We ran r2SCAN+rVV10 on the reaction HfCp2Me2 → Hf(C5H5)2Me* + Me* (with further changes of bonds; HfCp2Me2 = bis(cyclopentadienyl)dimethylhafnium) on bare C54-TiSi2(001) (1.57 nm² cell) (remark: the slab has a lower form) and found that its Hf–C separation at the saddle point for the bond that breaks is 3.12 Å and its lower limit on the imaginary-mode wavenumber at the TS is 45 cm⁻¹.